ωB97M-V/SMD//B3LYP-D4 gives Si-N bond breaking in silicon nitride (modeled by the cluster Si(NH2)(OH)2-NHSiH3) by an aqueous etchant of HF plus H3PO4 (3 more waters included explicitly, 1 mol dm⁻³ etchant with its components already associated, proceeds associatively) (remark: this method missed its lab check; no saddle was found, so a constrained structure stands in for it) a free energy of the sixth transition state (Si-N bond breaking) relative to the isolated reactants at 25 °C of -33.8 kJ/mol.